| Formula | Case | Functional | Remark | Thermodynamic transition level ε(+2/0) relative to the 4H-SiC valence band maximum [eV] |
|---|---|---|---|---|
| a C vacancy near the interface of SiO2 on the polar faces of 4H-SiC (model 3) | 3.2 Å into the 4H-SiC from interface 2, the C face, (000-1), of 4H-SiC against SiO2, at a site bonded to 4 Si | DFT-r2SCAN | one site in one model; includes a wider rearrangement of the stack; involves a charge that breaks a bond of the interface's own; the same calculation in HSE06 missed its lab check | 0.89 |